Calculated properties

When AgInOS (P3m1) is calculated with PBEsol, the mean atomic volume is 19.2 Å³ per atom.
When Sc2Ag5Al (R-3m) (-1% uniaxial strain along [11-20]) is calculated with RPBE, the computed energy band gap is 0.00 eV.
When W2Mo2S3Se5 (P3m1) (-1.6% biaxial strain in the (0001) plane) is calculated with HSE06@PBE, the computed energy band gap is 1.05 eV.
We ran rSCAN on Al₅P₃As₂ (I-4m2, no. 119) (-1.5% isotropic strain within the (110) plane) and found that its computed minimum direct band gap is 1.767 eV.
We ran r2SCAN on PtAl₂ (I4/mmm, no. 139) (under biaxial strain of -3% in the (001) plane, other dimensions fixed) and found that its density of states within about 0.2 eV of the Fermi energy is 0.213 states/eV per atom, its average vF is 9.606 10⁵ m/s, its ΔE vs. the undeformed cell is 32.41 meV per atom and its average of the two in-plane principal stresses (tension taken as positive) is -12.49 GPa.
When ZrHfN₂ (P4/mmm, no. 123) is calculated with r2SCAN, the mean atomic volume is 11.8 Å³ per atom.
When Ba₂ZrTiO₆ (Fm-3m, no. 225) (pressure: 5 GPa) is calculated with r2SCAN, the unit cell dimension a is 8.121 Å, the calculated density is 6.321 g/cc and the mean nearest-neighbour distance is 2.163 Å.
We ran HSE06@PBE on Cd3In2SiO8 (Cm) and found that its computed minimum direct band gap is 1.630 eV.